Computed values

Crystal & Symmetry & Case & Method & Remark & Result \\
\hline
ThCl$_4$ & I4$_1$/amd & La on the Th site & DD-RSH-CAM & further charges may be stable & (-1/0) CTL above the VBM 1.38 eV; (-1/0) CTL below the CBM 5.39 eV \\
spinel Ga$_2$ZnO$_4$ & Fd$\bar{3}$m & Ga vacancy, at the chemical potential limit most favorable to the defect & r2SCAN with HSE06 band edges & - & formation energy with the Fermi level at midgap 5.03 eV \\